Within vdW-DF3-opt2, tetragonal Pd5GeP [P4/mmm] is found to have a formation energy per atom of -0.44 eV atom⁻¹.
Within DFT (r2SCAN), Th3P4-type zirconium(IV) nitride is found to have a formation energy per atom of -1.80 eV atom⁻¹.
rhombohedral In7NAs6 [R3m] was studied in N12 (remark: doubtful: it includes the strain energy of another functional's geometry), where its formation energy per atom equals -0.01 eV atom⁻¹.
tetragonal ZrHfGe2O8 [P-42m] was studied in SevenNet-l3i5 (machine-learned potential), where its formation energy per atom equals -2.28 eV atom⁻¹.
tetragonal sodium copper carbide NaCuC2 [P4/mmm] was studied in r2SCAN+D3(BJ), where its formation energy per atom equals 0.29 eV atom⁻¹.
cubic Zn6NAsBi2 [Fm-3m] was studied in vdW-DF2, where its formation energy per atom equals 0.27 eV atom⁻¹.
orthorhombic intermetallic TiPt3Al5 [Imm2] was studied in DFT (r2SCAN), where its formation energy per atom equals -0.93 eV atom⁻¹.
rhombohedral intermetallic Co3Sn4 [R-3m] was studied in DFT (r2SCAN), where its formation energy per atom equals 0.19 eV atom⁻¹.
orthorhombic intermetallic MgScPt4Ga2 [Amm2] was studied in PET-OMAD-S (machine-learned potential), where its formation energy per atom equals -0.85 eV atom⁻¹.
Within LAK, YPd2Ge2 [I4/mmm] is found to have a formation energy per atom of -0.73 eV atom⁻¹.
Ti4Rh4Sb3As [P-43m] was studied in DFT (PBEsol), where its formation energy per atom equals -0.85 eV atom⁻¹.
Within DFT (PBEsol), cubic intermetallic Fe3In [Pm-3n] is found to have a formation energy per atom of 0.22 eV atom⁻¹.
monoclinic Ge6H22N2O6P2 [P2_1/c] was studied in r2SCAN+D3(BJ), where its formation energy per atom equals -0.51 eV atom⁻¹.
tetragonal strontium cadmium sulfide Sr4CdS5 [I4/m] was studied in PET-MAD-S 1.6 (machine-learned potential), where its formation energy per atom equals -2.12 eV atom⁻¹.
rhombohedral bismuth indium telluride Bi3InTe6 [R3m] was studied in BLYP (remark: doubtful: it includes the strain energy of another functional's geometry), where its formation energy per atom equals -0.17 eV atom⁻¹.
trigonal magnesium hexafluorogermanate [P-31c] was studied in DFT (PBEsol), where its formation energy per atom equals -2.88 eV atom⁻¹.